| Formula | Method | Remark | Result |
|---|---|---|---|
| rhombohedral PdCoO₂(0001)/orthorhombic perovskite GdGaO₃(001) | r2SCAN+rVV10 | this method failed a lab check: work of separation | ideal work of separation (W_sep) 2.66 J m⁻² |
| hexagonal Zr(0001)/trigonal La₂O₃(0001) | r2SCAN+rVV10 | this method failed a lab check: work of separation | ideal work of separation (W_sep) 1.65 J m⁻² |
| β-Ga₁.₇₅Al₀.₂₅O₃/β-Ga₂O₃ heterostructure, (2̄01) orientation, at the in-plane lattice constant of β-Al₀.₅Ga₁.₅O₃ | a dielectric-dependent hybrid + spin-orbit coupling | this method failed a lab check: barrier for holes | valence band offset of β-Ga1.75Al0.25O3 with respect to β-Ga2O3 -0.019 eV |
| tetragonal CuGaS₂(110)/cubic ZnS(110) | r2SCAN+rVV10 | this method missed its lab check | conduction band offset of CuGaS₂ with respect to ZnS -0.28 eV |
| α-CaF₂(110)/face-centered cubic Al(110) | r2SCAN+rVV10 | this method missed its lab check | out-of-plane high-frequency dielectric constant of the film 2.21 |
| In₀.₆₈₇₅Al₀.₃₁₂₅As₀.₆₈₇₅Sb₀.₃₁₂₅/In₀.₃₁₂₅Ga₀.₆₈₇₅As₀.₃₁₂₅Sb₀.₆₈₇₅ heterostructure, (001) orientation, at the in-plane lattice constant of InAs | HSE06 + spin-orbit coupling | - | valence band offset of In₀.₆₈₇₅Al₀.₃₁₂₅As₀.₆₈₇₅Sb₀.₃₁₂₅ with respect to In₀.₃₁₂₅Ga₀.₆₈₇₅As₀.₃₁₂₅Sb₀.₆₈₇₅ -0.340 eV; theoretical band gap of In₀.₆₈₇₅Al₀.₃₁₂₅As₀.₆₈₇₅Sb₀.₃₁₂₅ 0.635 eV |
| P213 PtAl(100) on Fm-3m GeTe(100) | r2SCAN+rVV10 with HSE06 band edges | this method failed a lab check: a barrier's change between two metals on one substrate | n-type Schottky barrier height 0.38 eV; p-type Schottky barrier height -0.10 eV |
| HfSn in contact with AlAs(001) | r2SCAN with HSE06 band edges | this method failed its lab check | n-type Schottky barrier height 0.80 eV; p-type Schottky barrier height 1.20 eV |